Calculated properties

[HISS] 2Si+1Ga-backed N dangling-bond trap near Si₃N₄ on polar-face GaN, 1.1 Å into the amorphous Si3N4 from interface 1, the Ga face, (0001), of GaN against Si3N4, total charge 0, reaction: N-H → bare N + H on a nearby anion (remark: one path at one site in one model; not checked against measurements): Ea (forward) = 2.55 eV, back-reaction barrier, Eb,rev = 2.30 eV, energy change of the reaction (products minus reactants) = 0.25 eV
[LAK on r²SCAN geometries] amorphous In-Ga-Zn-O (In:Ga:Zn = 4:1:1), In atom (bonded to 6 O; 3.70 Å from the defect) at interstitial H (charge -1; as H on metal; nearest metals In at 1.8 Å, Zn at 2.1 Å, In at 2.6 Å, Zn at 2.8 Å and In at 3.0 Å) (remark: such values missed their lab check, which had only other elements; a learned potential made the glass; usually not the lowest form at this charge): C_Q (e²qQ/h) of ¹¹⁵In = -179 MHz
[r²SCAN on r²SCAN+rVV10 geometries] unsupported 8-cation-layer ZrO₂ (100) slab cleaved from the tetragonal P42/nmc phase, orientation given for a 3.6 × 3.6 × 5.2 Å bulk cell, each surface carrying 2 adsorbed H₂O per 37 Å² (remark: not checked against measurements): energy measured from the monoclinic (P21/c) bulk and a reservoir of free H₂O at 0 K = 132.5 meV per cation, energy of the parent bulk crystal relative to the bulk monoclinic (P21/c) phase = 79.8 meV per cation
[r²SCAN-D4/SMD//B3LYP-D4] HF₂⁻-induced splitting of NbO(OH)₂-ONbO(OH)₂ (Nb₂O₅ model cluster) at its Nb–O bond under aqueous conditions, 3 additional explicit waters, etchant concentration 1 mol/L, via initial coordination of the entering group to the metal (remark: this method missed its lab check; in ωB97M-V/SMD it lies below a neighboring minimum, so is no barrier from that side; includes the metal's uptake of water; the metal may hold too few waters; forms with a further bridge, which can be much lower, were left out): Gibbs free energy of the first transition state (Nb-F bond formation and H transfer) relative to the separated reactants at 25 °C = -21.5 kJ mol⁻¹
[PBEsol] SrMg (Pm-3m), r2SCAN structure: ρ₀λ figure of merit in the constant-mean-free-path approximation = 15.7 ×10⁻¹⁶ Ω m²
[BEEF-vdW on rescaled rev-vdW-DF2 geometries] one F atom filling a single Ti vacancy 4.7 Å beneath the Si-terminated (111) facet of TiSi₂ (C54), a < b < c setting, F relaxes off-site (remark: the same calculation in rev-vdW-DF2 missed its lab check on pure metals; the clean surface is partly reconstructed): formation energy of substitutional F on the Ti site relative to HF(g) − 1/2 H₂(g) and Ti(s) = 4.59 eV
[r²SCAN+rVV10//rev-vdW-DF2] adsorbed AlHI₂ on Al/Rh-terminated RhAl(110) (remark: the same calculation in rev-vdW-DF2 missed its lab check on binding energies; a bond is so stretched that an adsorbate may be little more than its pieces; some starts fell apart, so it may be short-lived): G_ads (harmonic), 10 Pa, 200 °C = -2.13 eV, G_ads (harmonic), 10 Pa, 300 °C = -1.87 eV, G_ads (harmonic), 10 Pa, 400 °C = -1.61 eV
[HSE06 on r²SCAN geometries] amorphous In-Ga mixed oxide with a molar In-to-Ga ratio of 1:2, In atom (bonded to 6 O; 3.97 Å from the defect) at an O vacancy holding one H (charge +1; as H on metal; the missing O was bonded to 1 In and 3 Ga; nearest metals Ga at 2.1 Å, Ga at 2.1 Å, In at 2.2 Å, Ga at 2.4 Å and Ga at 3.2 Å) (remark: such values missed their lab check, which had only other elements; a learned potential made the glass): C_Q (e²qQ/h) of ¹¹⁵In = 206 MHz
[PBE0-D3(BJ)/SMD//B3LYP-D4 with no outer waters] aqueous conversion of [Hf(SO4)(H2O)7]²⁺ (square antiprismatic, singlet, ligand bound by 1 sulfuryl O) to [Hf(HSO4)(OH)(H2O)6]²⁺ (square antiprismatic, singlet, ligand bound by 1 sulfuryl O, protonated at sulfuryl O), balanced by liquid water; ligand, in any protonation state: sulfate (remark: not checked against measurements): change in standard Gibbs free energy at 25 °C = 12.1 kJ mol⁻¹
[r2SCAN] (101̄3) twin boundary of TaN in its WC-type structure (remark: not checked against measurements): work of separation per unit area = 4.47 J m⁻²
[optB88-vdW//rev-vdW-DF2] 2 RuH₂(PF₃)₄ (g) + 6 SiH₃Cl (g) → Ru₂Si₃ (s) + 8 PF₃ (g) + 3 SiCl₂ (g) + 11 H₂ (g) (remark: this method missed its lab check, putting depositions too far uphill): electronic reaction energy ΔEr = 5.06 eV, ΔrG at 200 °C, pi = 1 bar for every gas = -4.91 eV, ΔrG at 300 °C, pi = 1 bar for every gas = -6.78 eV, ΔrG at 400 °C, pi = 1 bar for every gas = -8.63 eV
[r2SCAN] amorphous In-Ga-Zn-O (In:Ga:Zn = 1:2:1), H atom (neighbours Ga at 1.64 Å (which has 3 O), Ga at 1.83 Å (4 O); nearest O at 2.60 and 2.64 Å) at an O vacancy holding one H (charge 0; as H on metal; the missing O was bonded to 1 In and 2 Ga; nearest metals Ga at 1.9 Å, Ga at 1.9 Å, Zn at 3.0 Å, Ga at 3.1 Å and Ga at 3.2 Å) (remark: not checked against measurements; a learned potential made the glass; this form is never the stable one in HSE06): A_iso(¹H) = 8 MHz, principal value of A(¹H) with the smallest magnitude = 7.3 MHz, ¹H A-tensor principal value (middle by absolute value) = 7.5 MHz, largest-magnitude principal value of the ¹H hyperfine tensor = 9.2 MHz
[PBE0-D3(BJ)/SMD//B3LYP-D4] the aqueous oxidation of the Si-Si bond of SiF3-SiH3 (a cluster model of silicon) by H2O2, 3 further explicit waters, etchant at 1 mol/L, multistep oxidation (remark: this method missed its lab check): largest free energy barrier at 25 °C measured from the reactants or any preceding minimum = 47.7 kJ mol⁻¹, lg(k/s⁻¹) per bond from Eyring theory at 25 °C and c(etchant) = 1 mol/L = 4.4
[r²SCAN+rVV10] a 4-atom W cluster on Al(111), lowest form found, unreacted with the surface (remark: this method missed its lab check; rests on an intact structure that is metastable against reacting with the surface): binding energy per atom relative to isolated adatoms (positive = bound) = 1.98 eV, detachment energy of one atom to an isolated adatom = 2.46 eV, energy per atom relative to the bulk metal = 2.72 eV, cohesive energy per atom of the adsorbed cluster, including its bonding to the surface, vs. free atoms (positive = bound) = 5.63 eV
[r²SCAN-D4//ωB97X-D3(BJ)] reaction GeClI₃(g) → GeI₃(g) + Cl(g) (remark: not checked against measurements): bond dissociation energy D_0 = 3.39 eV
[PBE0-D3(BJ)/SMD//B3LYP-D4] HF attack on a SiF₃-GeH₃ cluster representing SiGe with Si–Ge bond rupture in aqueous medium, extra explicit waters: 3, etchant: 1 M, mechanism: associative (remark: this method missed its lab check): relative Gibbs energy of the post-reaction complex (25 °C, separated reactants as zero) = -69.1 kJ mol⁻¹
[LAK on r²SCAN geometries] amorphous In-Ga-Zn-O (In:Ga:Zn = 2:1:1), Ga atom (bonded to 5 O; to 4 O without the defect; 3.51 Å from the defect) at an O vacancy (charge 0; the missing O was bonded to 1 Ga and 2 Zn; nearest metals Ga at 1.6 Å, Zn at 1.6 Å, Zn at 2.8 Å, Zn at 3.0 Å and Zn at 3.3 Å) (remark: such values missed their lab check; a learned potential made the glass; the sign means little, as η is near 1): ⁷¹Ga quadrupolar coupling constant C_Q = 12.5 MHz
[ωB97X-D3(BJ)] gaseous ReH4⁻, quintet, anion of: rhenium tetrahydride: central atom–ligand distance d(Re–H) = 1.774 angstrom, θ_min(H–Re–H) = 92 °, largest ∠H–Re–H = 155 °
[r²SCAN + one-dimensional multiphonon theory with HSE06 coupling] 4H-SiC (P63mc), Be on C's site, on the quasi-cubic site of C, net spin 2 μB at charge +2 and 3 μB at charge +1, in a metastable form at charge +2 (remark: it has rearranged away from the named sites; one charge is never the lowest (negative U); one vibration describes it poorly; the carrier changes its orbital on the way; such values missed their lab check badly, and real capture can be far faster): σp (direct multiphonon, 300 K, q = +1) = 1.9e-21 cm²
[ωB97M-V/SMD//B3LYP-D4] the intermediate in the aqueous cleavage of the Si-O bond of Si(OH)3-OTi(OH)3 (a cluster model of a silicate of Ti) by HF2⁻, 3 further explicit waters, etchant at 1 mol/L, associative path; at this point: adduct: Wiberg bond order (WBO) of the silicon–oxygen bond to the leaving group = 0.68, intrinsic atomic orbital (IAO) charge on the Si center = 1.90 e, net atomic charge of the leaving O from IAO population analysis = -0.87 e, WBI of the newly formed Si–F bond = 0.46
[transition-state theory on r²SCAN+rVV10] P-doped silica glass (PSG, atomic P/Si = 1/8, Si₃₂P₄O₇₄ supercell), reaction P=O + NH3 → P(NH2)-OH of one molecule with one P=O bond, at a representative 1.46 Å P=O bond, attack at the P of the PO₄ unit with bonds of 1.46, 1.55, 1.57 and 1.57 Å, double-bond O linked to 1 P (remark: not checked against measurements; the glass is a bond-switching model; other bonds change too; includes the molecule's move from another atom, where it may react more easily; no tunnelling or back reaction): log10 of the frequency factor in s⁻¹ at 25 °C, zero-point term included = 15.5, log₁₀ of the elementary-step rate constant in s⁻¹ once the molecule has reached the bond, at 400 °C = -1.0, log10 of the frequency factor in s⁻¹ at 400 °C, zero-point term included = 14.2, log₁₀ of the elementary-step rate constant in s⁻¹ once the molecule has reached the bond, at 900 °C = 5.1, log10 of the frequency factor in s⁻¹ at 900 °C, zero-point term included = 13.9
[r²SCAN+rVV10] adsorbed NH₃ on bare Cu(110), adsorbed without dissociation, 0.93/nm²: shortest N-Cu bond length between adsorbate and surface = 2.03 angstrom, largest change in d(N–H) from the free to the adsorbed molecule = 0.002 angstrom
[r²SCAN+rVV10//rev-vdW-DF2] the reaction MoCl4(g) + 2 chd(g) → Mo(s) + 2 C6H6(g) + 4 HCl(g), chd: 1,3-cyclohexadiene (remark: this method missed its lab check, putting depositions too far uphill): electronic reaction energy ΔEr = 0.57 eV, ΔrG at 200 °C, pi = 1 bar for every gas = -1.47 eV, ΔrG at 300 °C, pi = 1 bar for every gas = -1.82 eV, ΔrG at 400 °C, pi = 1 bar for every gas = -2.17 eV
[PBEsol] lanthanum- and molybdenum-codoped HfO₂, space group Pbcn (No. 60), cation-site fractions 6.25% La and 3.12% Mo, fully relaxed, single Hf₂₉La₂MoO₆₄ SQS (remark: not checked against measurements): ΔE relative to the polar Pca2_1 phase = 51.6 meV per formula unit
[r2SCAN] Si (Fd3̄m), brittle cleavage parallel to the (210) crystallographic plane, cut across the 0.61 Å interlayer gap (remark: not checked against measurements): ideal work of separation to form two surfaces relaxed with (1×1) periodicity = 3.41 J m⁻², sum of the unrelaxed surface energies of the two cleavage faces (γ1 + γ2) = 4.50 J m⁻², peak tensile stress in unrelaxed cleavage = 30.6 GPa, critical opening δc at peak cohesive stress = 0.8 angstrom, ideal work of separation per severed bond (no relaxation) = 2.32 eV
[HSE06] Cd-doped monoclinic HfO₂ (P21/c) with Cd on 3.12% of cation sites and charge-compensating vacancies on 1.56% of O sites, fully relaxed, single Hf₃₁CdO₆₃ SQS (remark: not checked against measurements): mean optical dielectric constant = 4.23
[PBEsol] wurtzite GaN with In on 33.3% of the cation sites, (0001) film at -2% biaxial strain, one quasi-random Ga32In16N48 cell, uniform polarization reversal through the layered hexagonal structure (remark: not checked against measurements): ferroelectric switching barrier = 578.4 meV per formula unit, E_reversed − E_initial (dopants fixed in place) = 0.1 meV per formula unit, ferroelectric polarization Ps along c, half of the total reversal 2P_s = 132.4 μC/cm2
[r2SCAN] sulfur substituting for nickel at the Σ9 (221)[11̄0] symmetric tilt grain boundary in CsCl-type NiAl, most energetically favourable site, 1 impurity atom per 0.74 nm²: nearest Ni neighbour distance from the S solute = 2.27 angstrom, nearest Al neighbour distance from the S solute = 2.39 angstrom, atomic volume of the S solute (Voronoi) = 13.5 Å^3
[CCSD(T)//ωB97X-D3(BJ)] reaction RuF₅(g) → RuF₄(g) + F(g) (remark: not checked against measurements; some of this molecule's thresholds have a large triples correction): bond dissociation energy D_0 = 2.47 eV
[HSE06] wurtzite GaN (P63mc), vacancy of N, in its lowest form at each charge (remark: a charge isn't stable at this strain; not checked against measurements): formation energy relative to the unstrained crystal at +1.5% hydrostatic volume strain, defect charge 0 = 21 meV, formation energy at +2% (001) biaxial strain relative to the unstrained crystal, q = 0 = 19 meV
[LAK] YCu (Pm-3m), r2SCAN structure: ρ₀λ figure of merit in the constant-mean-free-path approximation = 11.2 ×10⁻¹⁶ Ω m²
[PBEsol on rescaled r²SCAN geometries (VASP)] GaAs (F4̄3m), C_As at the (111) CTB, ortho-twin, in the -1 charge state (remark: not checked against measurements; uncertain by about 0.005 eV from the potential step across the fault): dopant segregation energy at the site closest to the fault plane, taken from the side of the polar fault with the lower dopant energy, negative values meaning segregation is favored = 0.039 eV, dopant segregation energy at the most favorable site near the fault, taken from the side of the polar fault with the lower dopant energy, negative values meaning segregation is favored = 0.002 eV